DFT results

Crystal & System & Method & Remark & Core-level F 1s binding-energy shift (relative to F bonded to Mo in gaseous MoF6, after adding the adsorbate-free surface's work function) [eV] \\
\hline
clean Ru(0001) & F atom (in F5Mo; bonded to Mo, and to Ru of the surface; F-Mo 2.11 Å, F-surface Ru 2.16 Å; one of 2 alike) of the adsorbed product of the step MoF6 → MoF5* + F*, coverage 0.99 per nm² & RPBE ΔSCF on r2SCAN+rVV10 geometries & not checked against measurements; the product may have lower forms & -4.69 \\